DFT results

We ran r2SCAN on orthorhombic MoNb2Hf in Immm, #71 and found that its crystal density is 10.48 g/cm^3, its energy above the convex hull of competing phases is 15 meV/atom and its density of states at the Fermi level is 1.01 per eV per atom. We ran r2SCAN on hexagonal Zr5Ge4 in P63/mcm, #193 and found that its crystal density is 7.22 g/cm^3, its energy above the convex hull of competing phases is 36 meV/atom, its energy of cohesion is 5.77 eV atom⁻¹ and its density of states at the Fermi level is 0.42 per eV per atom. When ScV2Al20 in Fd-3m is calculated with r2SCAN, the crystal density is 3.10 g/cm^3, the energy above the convex hull of competing phases is 17 meV/atom, the energy of cohesion is 3.89 eV atom⁻¹ and the density of states at the Fermi level is 0.33 per eV per atom. We ran r2SCAN on hexagonal GaCu3 in P63/mmc, #194 and found that its crystal density is 8.91 g/cm^3, its energy above the convex hull of competing phases is -4 meV/atom, its energy of cohesion is 3.74 eV atom⁻¹ and its density of states at the Fermi level is 0.30 per eV per atom. We ran r2SCAN on tetragonal Ir4LaB4 in P42/n, #86 and found that its crystal density is 13.39 g/cm^3, its energy above the convex hull of competing phases is 10 meV/atom, its energy of cohesion is 6.99 eV atom⁻¹ and its density of states at the Fermi level is 0.25 per eV per atom. As measured, Rb2MoO4 (C2/m) has a density of 3.85 g/cm³. When Rb2MoO4 in C2/m is calculated with r2SCAN, the crystal density is 3.88 g/cm^3, the energy above the convex hull of competing phases is -152 meV/atom and the energy of cohesion is 4.92 eV atom⁻¹. When ScInS3 in C2/m is calculated with r2SCAN+rVV10, the crystal density is 3.92 g/cm^3, the energy above the convex hull of competing phases is 83 meV/atom and the energy of cohesion is 4.63 eV atom⁻¹. When orthorhombic ZnCu24Ba7O32 in Fmm2, #42 is calculated with PBEsol, the crystal density is 5.52 g/cm^3, the energy above the convex hull of competing phases is 61 meV/atom and the density of states at the Fermi level is 0.14 per eV per atom.